Simulation summary

Ti8N7 [Fm-3m] by DFT (r2SCAN) → average volume per atom 10.1 A^3/atom